When trigonal Sc₂Ge₂S₅ (#164) is calculated with DFT-LDA, the calculated minimum direct energy gap is 0.869 eV.
When a tetragonal Sc₃AlN₄(100) slab (#139) (slab thickness = 11.0 Å) is calculated with r2SCAN meta-GGA, the calculated minimum direct energy gap is 0.836 eV.